{"compound": "isolated neutral Br–Sb diatomic system", "system": "head-on impact, CM-frame energies, lowest electronic state obtained", "method": "scalar-relativistic PBE0", "remark": "not checked against measurements", "r_min at 1000 eV [Å]": 0.677, "r_min at 3000 eV [Å]": 0.4762}
{"compound": "gas-phase reaction GeCl3(StBu) → GeCl3 + StBu", "method": "ωB97M(2)//PBE0-D3(BJ)", "remark": "not checked against measurements", "DH_298 (bond dissociation enthalpy) [kJ mol⁻¹]": 307.9}
{"compound": "Cu vacancy on Al-terminated C2/m CuAl(110)", "system": "ideally cut slab, termination of lowest surface energy, bulk cell with β = 125°", "method": "RPBE", "remark": "not checked against measurements; its lowest form is Al vacancy plus Al on Cu's site; a lower form of the defect may exist; may depend on the cell's size; this ideal face wouldn't be stable in equilibrium", "effective formation energy (stoichiometric bulk reference, 300 °C) [eV]": -0.11}
{"compound": "the aqueous oxidation of the Si-H bond of Si(OSiH3)3-H (a cluster model of silicon's native oxide) by H2O2", "system": "3 further explicit waters, etchant at 1 mol/L, multistep oxidation", "method": "r2SCAN-D4/SMD//B3LYP-D4", "remark": "this method missed its lab check", "free energy of activation ΔG_act (25 °C, max. rise from reactants or any prior minimum) [kJ mol⁻¹]": 69.0, "base-10 logarithm of the per-bond Eyring rate in s⁻¹ at 25 °C and an etchant concentration of 1 mol L⁻¹": 0.7}
{"compound": "α-cristobalite SiO2(101) with 4.9 single silanols per nm²", "system": "reaction O-H* + BCl3 → O-BCl2* + HCl (first ligand exchange), 1.63 nm² cell", "method": "RPBE//r2SCAN+rVV10", "remark": "not checked against measurements; other bonds change too", "ΔE_rxn from the separated reactants to the separated products [eV]": -0.30, "reaction energy ΔE, separated reactants → adsorbed products (before desorption) [eV]": -0.29, "desorption energy of the gaseous product [eV]": -0.01}
{"compound": "gaseous HfCl3(OSiMe3)⁺", "system": "doublet, cation of: trichloro(trimethylsiloxo)hafnium", "method": "ωB97X-D3(BJ)", "Hirshfeld partial charge on hafnium [e]": 0.77, "least positive Hirshfeld partial charge among the chlorine atoms [e]": -0.15, "Hirshfeld charge of the most positive chlorine atom [e]": -0.13, "Hirshfeld charge on the trimethylsiloxo ligand [e]": 0.64, "net Hirshfeld spin population at the Hf site": 0.00, "Hirshfeld spin on each Cl": 0.00}
{"compound": "bond scission of adsorbed H2O that gives OH* and H* on ruthenium (10-11)", "method": "optB88-vdW//rev-vdW-DF2", "remark": "the same calculation in rev-vdW-DF2 missed its lab check", "forward barrier Ea,fwd, referenced to the adsorbed reactant [eV]": 0.68, "saddle-point energy with respect to the gaseous reactant [eV]": 0.02}
{"compound": "cadmium-doped wurtzite ZnO (50% of cation sites)", "system": "0 GPa, Zn24Cd24O48 quasirandom supercell, single configuration", "method": "DFT (PBEsol)", "remark": "not checked against measurements", "lattice constant a [Å]": 3.415, "c lattice parameter [Å]": 5.439}